LAK predicts that IrBaSiO₆ (P312) (remark: doubtful: it includes the strain energy of another functional's geometry) has an E_form of -2.1 eV per atom.
DFT-r2SCAN predicts that VAg₃S₃Se (R3m) has an E_form of -0.5 eV per atom.
DFT (LDA) gives ordered Zn₂Al₀.₅Ga₁.₅O₅ (Fmm2) (remark: doubtful: it includes the strain energy of another functional's geometry) an E_form of -1.9 eV per atom.
DFT-r2SCAN predicts that BaYCa2Pt (P4/mmm) has an E_form of -0.5 eV per atom.
DFT-PBEsol gives Ni₂IrCoW₂Si₆ (Fmm2) an E_form of -0.3 eV per atom.
AM05 gives RbIBr₂ (R-3m) an E_form of -1.3 eV per atom.
r2SCAN+rVV10 predicts that Ni₂ScB₂ (C2/c) has an E_form of -0.6 eV per atom.
OFR2 gives Ba2SrTi3O9 (P3m1) an E_form of -3.3 eV per atom.
DFT-PBEsol gives SnMgAs₂ (Pna2₁) an E_form of -0.3 eV per atom.
DFT-r2SCAN predicts that MgCdSn2O6 (R3) has an E_form of -2.0 eV per atom.
OFR2 predicts that Nb₂Si₃C₅ (R3m) has an E_form of -0.1 eV per atom.
DFT-r2SCAN gives MgPb₄Se₅ (R-3m) an E_form of -0.8 eV per atom.
DFT-r2SCAN predicts that ordered InP₀.₅As₀.₂₅Sb₀.₂₅ (R3m) has an E_form of -0.3 eV per atom.
SevenNet-l3i5 (machine-learned potential) predicts that TlBi₂O₄F (C2/m) has an E_form of -1.3 eV per atom.
DFT-PBEsol predicts that AgZn2InO4 (I-42m) has an E_form of -1.1 eV per atom.
PET-OMat-S (machine-learned potential) gives ordered Ge₂.₅Si₀.₅C (R3m) an E_form of 0.5 eV per atom.